First-principles data

Calculations on a neutral W vacancy in HfWSi (space group Pnma) (24-atom cell, from the pure elements) with GGA-PBEsol yield an E$_{f}$ of 2.32 eV.

With r²SCAN, we obtain for neutral $\mathrm{S_{i}}$ in In$_{5}$S$_{8}$ (space group I$\bar{4}$m2) (26-atom simulation cell, S-rich chemical potentials) an E$_{f}$ of -1.00 eV.

Calculations on the (100) surface of Ga2AlAs3 (space group C2) (18.0 Å film) with r²SCAN yield an E$_{vac}$ − E$_{VBM}$ of 5.29 eV.

With v2-sregTM, we obtain for a (100)-oriented surface of TaMo$_{2}$B$_{2}$ (space group P4/mbm) (film 9.1 angstroms in thickness) a work function φ of 4.59 eV.

Calculations on neutral $\mathrm{V_{La}}$ in LaRh$_{2}$Cu$_{4}$ (space group I4/mmm) (calculated in a cell of 28 atoms) with r2SCAN+SOC yield an average DOS within approximately ±0.4 eV of the Fermi level of 0.744 states/eV per atom.

Calculations on Cd5OS4 (space group I-4m2) with r2SCAN+D3(BJ) yield a mean atomic volume of 22.8 Å^3/atom.

Calculations on MnPt$_{5}$As (space group P4/mmm) with SevenNet-l3i5 (machine-learned potential) yield a mean atomic volume of 16.2 Å^3/atom.

Calculations on a (010)-oriented surface of In$_{2}$AlP$_{3}$ (space group Cm) (film 12.2 angstroms in thickness) with HSE yield a ⟨d$_{NN}$⟩ of 2.421 angstrom, a slab thickness between the outermost nuclei of 10.78 angstrom and a minimum nearest-neighbour distance of 2.334 angstrom.